Calculated properties

## diamond cubic Si, point defect Tl_Si, net charge -1 e
r²SCAN + T-matrix results
remark: not checked against measurements
lowest resonant phonon-scattering frequency (sharp or broad, from the scattering phase shifts): 1.8 THz

## 3C-SiC [F-43m], Sr on C's site, charge +4
PBEsol (partly with r²SCAN force constants) + T-matrix results
remark: not checked against measurements; the defect's scattering is probably a little low; a charged defect's resonance can depend on the cell's size; from a small supercell, whose images affect the defect strongly; rough, as an atom is too loosely held to be harmonic
lowest resonant phonon-scattering frequency (sharp or broad, from the scattering phase shifts): 0.97 THz

## C [Fd-3m], point defect W_C, charge-neutral, N↑ − N↓ = 2
r²SCAN + T-matrix results
remark: not checked against measurements; leaves out scattering by the defect's spin or reorientation
lowest resonant phonon-scattering frequency (sharp or broad, from the scattering phase shifts): 4.5 THz

## wurtzite AlN [P63mc], Ge on Al's site, charge -1
r²SCAN + T-matrix results
remark: not checked against measurements; the defect's scattering is probably a little low; a charged defect's resonance can depend on the cell's size
lowest resonant phonon-scattering frequency (sharp or broad, from the scattering phase shifts): 2.8 THz

## bixbyite In₂O₃, point defect Se_O, net charge +4, off-centre Se in the optimised geometry, akin to an interstitial with an adjacent vacancy
HSE06 (partly with r²SCAN force constants) + T-matrix results
remark: not checked against measurements; the defect's scattering is probably a little low; a charged defect's resonance can depend on the cell's size
lowest resonant phonon-scattering frequency (sharp or broad, from the scattering phase shifts): 1.7 THz

## ZnInGaO₄ [R3m], point defect Ta_In, ordered model, q = +2
PBEsol (partly with r²SCAN force constants) + T-matrix results
remark: not checked against measurements; the defect's scattering is probably a little low; a charged defect's resonance can depend on the cell's size; the real, disordered material conducts heat much less well
lowest resonant phonon-scattering frequency (sharp or broad, from the scattering phase shifts): 1.7 THz

## cubic BP, point defect Ge_P, net charge -1 e
PBEsol (partly with r²SCAN force constants) + T-matrix results
remark: not checked against measurements
lowest resonant phonon-scattering frequency (sharp or broad, from the scattering phase shifts): 5.7 THz

## α-Al₂O₃ [R-3c], point defect Ga_Al, charge state -2, Ga relaxed off-center
PBEsol (partly with r²SCAN force constants) + T-matrix results
remark: not checked against measurements; the defect's scattering is probably a little low; a charged defect's resonance can depend on the cell's size
lowest resonant phonon-scattering frequency (sharp or broad, from the scattering phase shifts): 3.1 THz

## alpha-Ga₂O₃ [R-3c], point defect Fe_Ga, q = +2, 3 unpaired spins
PBEsol (partly with r²SCAN force constants) + T-matrix results
remark: not checked against measurements; the defect's scattering is probably a little low; a charged defect's resonance can depend on the cell's size; leaves out scattering by the defect's spin or reorientation
lowest resonant phonon-scattering frequency (sharp or broad, from the scattering phase shifts): 3.2 THz

## β-Si₃N₄, point defect Cd_Si, net charge -2 e
PBEsol (partly with r²SCAN force constants) + T-matrix results
remark: not checked against measurements; the defect's scattering is probably a little low; a charged defect's resonance can depend on the cell's size; this method makes the pure crystal's conductivity far too high
lowest resonant phonon-scattering frequency (sharp or broad, from the scattering phase shifts): 2.5 THz

## zinc-blende GeSi [F-43m], point defect Co_Ge, modeled as ordered, uncharged defect, 1 unpaired e⁻
PBEsol (partly with r²SCAN force constants) + T-matrix results
remark: not checked against measurements; leaves out scattering by the defect's spin or reorientation; rough, as its electronic state depends on the k-points; the real, disordered material conducts heat much less well
lowest resonant phonon-scattering frequency (sharp or broad, from the scattering phase shifts): 1.7 THz

## diamond-cubic Ge [Fd-3m], Pt on Ge's site, neutral
r²SCAN + T-matrix results
remark: not checked against measurements; rough, as its electronic state depends on the k-points
lowest resonant phonon-scattering frequency (sharp or broad, from the scattering phase shifts): 0.77 THz

## BN [F-43m], point defect H_N, net charge +2 e
r²SCAN + T-matrix results
remark: not checked against measurements; the defect's scattering is probably a little low; a charged defect's resonance can depend on the cell's size
lowest resonant phonon-scattering frequency (sharp or broad, from the scattering phase shifts): 11 THz

## zinc-blende InP [F-43m], point defect As_In, net charge +2 e
r²SCAN + T-matrix results
remark: not checked against measurements; the defect's scattering is probably a little low; a charged defect's resonance can depend on the cell's size
lowest resonant phonon-scattering frequency (sharp or broad, from the scattering phase shifts): 2.9 THz

## tetragonal rutile SnO₂, point defect C_O, q = -1, 1 unpaired spin
HSE06 (partly with r²SCAN force constants) + T-matrix results
remark: not checked against measurements; the defect's scattering is probably a little low; a charged defect's resonance can depend on the cell's size; leaves out scattering by the defect's spin or reorientation
lowest resonant phonon-scattering frequency (sharp or broad, from the scattering phase shifts): 4.7 THz

## wurtzite BeO [P6₃mc], point defect Hᵢ, net charge +1 e
HSE06 (partly with r²SCAN force constants) + T-matrix results
remark: not checked against measurements; the defect's scattering is probably a little low; a charged defect's resonance can depend on the cell's size; rough, as an atom is too loosely held to be harmonic
lowest resonant phonon-scattering frequency (sharp or broad, from the scattering phase shifts): 4.5 THz

## monoclinic HfO2 [P21/c], B on Hf's site, charge +3, B relaxed off the site, like an interstitial beside a vacancy
PBEsol (partly with r²SCAN force constants) + T-matrix results
remark: not checked against measurements; the defect's scattering is probably a little low; a charged defect's resonance can depend on the cell's size; the host's anharmonic force constants fit less well than usual
lowest resonant phonon-scattering frequency (sharp or broad, from the scattering phase shifts): 3.0 THz

## zinc-blende GaAs [F-43m], point defect Bi_Ga, charge-neutral
HSE06 (partly with r²SCAN force constants) + T-matrix results
remark: not checked against measurements; from a small supercell, whose images affect the defect strongly
lowest resonant phonon-scattering frequency (sharp or broad, from the scattering phase shifts): 1.2 THz

## zinc-blende AlSb, point defect B_Sb, net charge -2 e
PBEsol (partly with r²SCAN force constants) + T-matrix results
remark: not checked against measurements; the defect's scattering is probably a little low; a charged defect's resonance can depend on the cell's size
lowest resonant phonon-scattering frequency (sharp or broad, from the scattering phase shifts): 2.9 THz

## cubic BAs, point defect Sb_B, q = +1, 1 unpaired spin
HSE06 (partly with r²SCAN force constants) + T-matrix results
remark: not checked against measurements; leaves out scattering by the defect's spin or reorientation; from a small supercell, whose images affect the defect strongly
lowest resonant phonon-scattering frequency (sharp or broad, from the scattering phase shifts): 1.9 THz

## wurtzite GaN [P6₃mc], point defect Bi_Ga, net charge +2 e
HSE06 (partly with r²SCAN force constants) + T-matrix results
remark: not checked against measurements; the defect's scattering is probably a little low; a charged defect's resonance can depend on the cell's size; from a small supercell, whose images affect the defect strongly
lowest resonant phonon-scattering frequency (sharp or broad, from the scattering phase shifts): 3.0 THz

## zinc-blende InAs [F-43m], Au on In's site, neutral, 2 unpaired electrons
r²SCAN + T-matrix results
remark: not checked against measurements; leaves out scattering by the defect's spin or reorientation; the host's gap nearly or wholly closes in this functional; sensitive to a small gap between the defect's levels
lowest resonant phonon-scattering frequency (sharp or broad, from the scattering phase shifts): 1.1 THz